Simulation summary

OsBaTeO6 (P312, no. 149)
functional: r²SCAN
⟨q_Bader⟩(Ba): 1.72 e
⟨q_Bader⟩(Os): 2.10 e
⟨q_Bader⟩(Te): 3.16 e
⟨q_Bader⟩(O): -1.16 e

Y8Ge5Se (I-4, no. 82)
functional: r²SCAN
⟨q_Bader⟩(Y): 1.57 e
⟨q_Bader⟩(Ge): -2.20 e
⟨q_Bader⟩(Se): -1.59 e

BaB6 (Pm-3m, no. 221)
functional: r²SCAN
⟨q_Bader⟩(Ba): 1.44 e
⟨q_Bader⟩(B): -0.24 e

Tl3SeO4F (P-43m, no. 215)
functional: r²SCAN
⟨q_Bader⟩(Tl): 0.83 e
⟨q_Bader⟩(Se): 2.92 e
⟨q_Bader⟩(O): -1.14 e
⟨q_Bader⟩(F): -0.82 e

Pt5FeTi4 (P4/mmm, no. 123)
functional: r²SCAN
⟨q_Bader⟩(Ti): 1.52 e
⟨q_Bader⟩(Fe): 0.57 e
⟨q_Bader⟩(Pt): -1.33 e

YScGaGe (Amm2)
functional: r²SCAN
⟨q_Bader⟩(Y): 1.54 e
⟨q_Bader⟩(Sc): 1.48 e
⟨q_Bader⟩(Ga): -1.33 e
⟨q_Bader⟩(Ge): -1.69 e

Sn4Cu2Y3 (C2/m, no. 12)
functional: r²SCAN
⟨q_Bader⟩(Y): 1.64 e
⟨q_Bader⟩(Cu): -0.59 e
⟨q_Bader⟩(Sn): -0.93 e

RbTiO5As (Pna2_1, no. 33)
functional: r²SCAN
⟨q_Bader⟩(Rb): 0.89 e
⟨q_Bader⟩(Ti): 2.38 e
⟨q_Bader⟩(As): 2.84 e
⟨q_Bader⟩(O): -1.22 e